Computed values

CdGeAsSb [Cc] | r2SCAN | minimum optical phonon frequency ω_min at the Γ point (imaginary modes negative): 40.67 cm⁻¹